Computed values

At the r2SCAN+rVV10 level, atomic N adsorbed on bare Mo(110) (coverage 0.89 per nm²) shows a q_ads (Bader, net) of -1.28 e, a work function shift upon adsorption of 0.06 eV and an absolute net spin population of the adsorbate from Hirshfeld analysis of 0.00 μ_B.
At the r2SCAN+rVV10 level, SiH4 adsorbed on amorphous Al2O3 with 7.2 OH per nm² (coverage 0.90 per nm², intact) (remark: one small patch, and a learned potential made the glass; the surface is metastable, as it has a lower form; a bond of the surface opens) shows a q_ads (Bader, net) of 0.00 e and a vacuum level shift ΔE_vac due to adsorption of 0.02 eV.
At the rev-vdW-DF2 level, CH2CN/Ni(111) shows a total net Bader charge summed over the adsorbate atoms of -0.68 e, an adsorption-induced work function shift Δφ for a surface area of 0.85 nm² per adsorbate of -0.43 eV and a highest adsorbate normal-mode frequency (harmonic approximation) of 3078 1/cm.
At the rev-vdW-DF2 level, flake-C10 adsorbed on Rh(111) (flake-C10: two fused rings of six bare carbon atoms) shows a total net Bader charge summed over the adsorbate atoms of -1.31 e, an adsorption-induced work function shift Δφ for a surface area of 1.57 nm² per adsorbate of 0.01 eV and a highest adsorbate normal-mode frequency (harmonic approximation) of 1281 1/cm.
At the rev-vdW-DF2 level, adsorbed O2 on the iridium (111) surface already bearing 1.2 methylcyclopentadienyl groups per square nanometer (simulation cell of 1.61 nm² in the surface plane) shows a total net Bader charge summed over the adsorbate atoms of -0.77 e, an adsorbate-induced work function change of 0.16 eV and a highest adsorbate normal-mode frequency (harmonic approximation) of 660 1/cm.
At the r2SCAN+rVV10 level, NEt3 adsorbed on α-cristobalite SiO2(101) with 2.4 OSiMe3 and 2.4 OH per nm² (coverage 0.61 per nm², intact) (remark: distant slab atoms move, so it may depend on the cell's size; one of several forms of this termination) shows a q_ads (Bader, net) of 0.08 e and a vacuum level shift ΔE_vac due to adsorption of -0.27 eV.
At the rev-vdW-DF2 level, CH3C(C)CCH3 adsorbed on Ru(0001) shows a total net Bader charge summed over the adsorbate atoms of -0.73 e, an adsorption-induced work function shift Δφ for a surface area of 1.02 nm² per adsorbate of -0.78 eV and a highest adsorbate normal-mode frequency (harmonic approximation) of 3027 1/cm.
At the rev-vdW-DF2 level, CH3C(CH)N/Cu(111) shows a total net Bader charge summed over the adsorbate atoms of -1.01 e, an adsorption-induced work function shift Δφ for a surface area of 0.9 nm² per adsorbate of -0.47 eV and a highest adsorbate normal-mode frequency (harmonic approximation) of 3040 1/cm.
According to r2SCAN+rVV10, F2 adsorbed on Si(100)-(2×1), with one F on each dimer atom (coverage 0.85 per nm², intact) (remark: at best metastable, as a reacted form is lower in r2SCAN+rVV10) has a q_ads (Bader, net) of -0.07 e and a vacuum level shift ΔE_vac due to adsorption of -0.04 eV.
At the r2SCAN+rVV10 level, SiH2I2 on TiN(111) covered by a full layer of O at the positions the next N atoms would take (non-dissociative adsorption, θ = 1.08 nm⁻²) (remark: an idealized termination) shows a q_ads (Bader, net) of 0.05 e and a work function shift upon adsorption of -0.09 eV.